Task: estimate the PBEsol result for the (111) surface of CoCu2 (Fm-3m) (15.6 Å film).
Answer: magnetic moment 0.56 μB/atom

Task: estimate the PBEsol result for L21 TaCo2Ga(110) (film thickness 6.2 Å).
Answer: magnetic moment 0.00 μB/atom

Task: estimate the vdW-DF2 result for Cu3Nb2O8 (copper niobium oxide) (P-1) (remark: not the ground state).
Answer: magnetic moment 0.14 μB/atom

Q: What does HSE06 give for CrZrTaC3 (chromium zirconium tantalum carbide) (Imm2)?
A: The magnetic moment is 0.46 μB/atom.

Q: What does WC give for TaNb3Co8Ga4 (Pm-3m)?
A: The magnetic moment is 0.50 μB/atom.

Task: estimate the HSE06 result for Ru3Co3CuNi intermetallic (Pmm2).
Answer: magnetic moment 1.10 μB/atom

Q: What does BEEF-vdW give for Co2Fe2PdPtNi2 (P2/m)?
A: The magnetic moment is 1.39 μB/atom.

Task: estimate the TASK result for MoInO4 (molybdenum indium oxide) (P2_1/c).
Answer: magnetic moment 0.17 μB/atom

Task: estimate the HSE06 result for the (11-20) face of Ru2Co3Ni intermetallic (P3m1) (film thickness 3.9 Å) (remark: doubtful: the cells may be in different spin or electronic states, so their differences needn't come from the stated change).
Answer: magnetic moment 1.37 μB/atom

Task: estimate the HSE06 result for the (100) face of CaMnF6 (calcium manganese fluoride) (C2/m) (film thickness 3.9 Å).
Answer: magnetic moment 0.38 μB/atom

Q: What does r²SCAN give for FeCo5B2 (iron cobalt boride) (P2_1)?
A: The magnetic moment is 1.20 μB/atom.

Q: What does PBEsol give for the (100) face of Co2Cu5 intermetallic (C2/m) (film thickness 8.2 Å)?
A: The magnetic moment is 0.46 μB/atom.

Q: What does r²SCAN give for BaWFeP2 (barium tungsten iron phosphide) (I-4m2)?
A: The magnetic moment is 0.48 μB/atom.

Q: What does r²SCAN+rVV10 give for the (0001) face of Rh4NiSi2 (rhodium nickel silicide) (R-3m) (film thickness 13.1 Å)?
A: The magnetic moment is 0.21 μB/atom.

Task: estimate the r²SCAN result for the (110) face of TaMn4Al3 intermetallic (P4/mmm) (film thickness 10.6 Å).
Answer: magnetic moment 1.44 μB/atom

Q: What does PBEsol give for the (10-10) surface of Ti2Mn3Si (P63/mmc) (4.1 Å film)?
A: The magnetic moment is 0.63 μB/atom.